Within ωB97X-D3(BJ), an intermediate of the gas-phase ligand exchange Co(acac)2 + BCl3 → Co(acac)Cl + BCl2OC(CH3)(CHC(CH3)(O)) (quartet, with both the old and the new bonds; acac: acetylacetonate) is found to have a separation of the boron and oxygen atoms between which the reaction forms a bond of 1.48 Å and a MBO of the B–O bond that forms in the reaction of 0.77.
Within B3LYP-D4/C-PCM, the first transition state in the aqueous cleavage of the B-O bond of B(OH)2-OSi(OH)3 (a cluster model of borosilicate glass) by H3PO4 (6 further explicit waters, etchant at 1 mol/L, associative path; at this point: B-O forms and H transfer) is found to have a length of the B–O bond to the leaving group of 1.404 Å, a magnitude of the imaginary vibrational frequency of 178 cm-1, a B-O distance (forming bond) of 1.968 Å and a ∠(incoming group···central atom–leaving group) of 96 deg.
Within ωB97X-V, the product complex of the gas-phase ligand exchange Ru(acac)2(CO)2 + BH3 → RuH(acac)(CO)2 + BH2OC(CH3)(CHC(CH3)(O)) (singlet; acac: acetylacetonate) is found to have a separation of the boron and oxygen atoms between which the reaction forms a bond of 1.50 Å and a MBO of the B–O bond that forms in the reaction of 1.71.
Within ωB97X-D3(BJ), the product complex of the gas-phase Cl/acac exchange between Pt(acac)2 and BCl3, giving Pt(acac)Cl + BCl2OC(CH3)(CHC(CH3)(O)) (singlet; acac: acetylacetonate) is found to have a separation of the boron and oxygen atoms between which the reaction forms a bond of 1.46 Å and a MBO of the B–O bond that forms in the reaction of 2.00.